IGZO in R3m, Sn_In defect, ordered host, defect charge +1, defect density 1E20/cm³, carrier scattering of phonons omitted, direction-averaged; HSE06 (partly with r2SCAN force constants) + T-matrix and Boltzmann transport (remark: the same calculation in r2SCAN missed its lab check on dopants that give free carriers; the defect's scattering is probably a little low; the real, disordered material conducts heat much less well); κL at 200 K: 42.9 W/m·K; κL at 400 K: 17.4 W/m·K; κL at 600 K: 10.9 W/m·K
gas-phase ion-pair formation e⁻ + V(vinyl)Cl3 → V(vinyl)Cl2⁺ + Cl⁻ + e⁻; PBE0-D3(BJ)//ωB97X-D3(BJ) (remark: not checked against measurements; a ground state's spin is unsure); 0 K thermochemical threshold energy: 7.96 eV
the reaction C2H2* → CHC* + H* on Si-terminated IrSi(011) (axes b < a < c); rev-vdW-DF2 (remark: this method missed its lab check); activation energy from the adsorbed reactant: 1.27 eV; transition-state energy relative to the gas-phase reactant: -0.97 eV
MoO₂(NH₂)Cl* → MoO₂(HCl)(NH)* on the Mo/N-terminated β-Mo₂N(001) surface; rev-vdW-DF2 (remark: this method puts whole depositions too far uphill); ΔrE for separately adsorbed species: 2.71 eV
CH₂CHCH(CH₂)O(ads) → CH₂CHCHCH₂(ads) + O(ads) on the Mo(110) surface; RPBE//rev-vdW-DF2 (remark: not checked against measurements); ΔrE for separately adsorbed species: -1.93 eV
amorphous indium gallium zinc oxide with an atomic ratio of In:Ga:Zn = 2:1:3, O atom (bonded to 1 In and 2 Ga at 1.80 to 2.19 Å), sample 1, generated by quenching, no defect introduced; LAK on r2SCAN geometries (remark: such values missed their lab check; a learned potential made the glass; the sign means little, as η is near 1); ¹⁷O C_Q: 4.00 MHz
methylated amorphous SiO2 (a model of SiOCH), with 2.8 Si-CH3 and 1.4 OH per nm², H2 adsorbed on a full inhibitor layer of butylphosphonic acid (bound by BuPO3H2 + OH* → PC4H10O3* + H2O; 0.7 per nm²), 1.45 nm² cell; transition-state theory on optB88-vdW//r2SCAN+rVV10 (remark: r2SCAN+rVV10 missed its lab check on layers' densities and losses; one patch of a glass that a learned potential made; the slab may have a lower form); log10 of the first-order rate constant for molecular desorption in s⁻¹ at 150 °C: 12.7; log10 of the first-order rate constant for molecular desorption in s⁻¹ at 250 °C: 12.8; log10 of the first-order rate constant for molecular desorption in s⁻¹ at 350 °C: 12.9; log10 of the first-order rate constant for molecular desorption in s⁻¹ at 450 °C: 12.9
gas-phase reaction GaH2(nPr) → GaH + C3H8; PBE0-D3(BJ); transition-state imaginary wavenumber (magnitude): 878 cm⁻¹; Ga-H distance of the breaking bond at the TS: 1.562 angstrom; Ga-C distance of the breaking bond at the TS: 2.387 angstrom; TS C-H bond distance (bond being made): 1.907 angstrom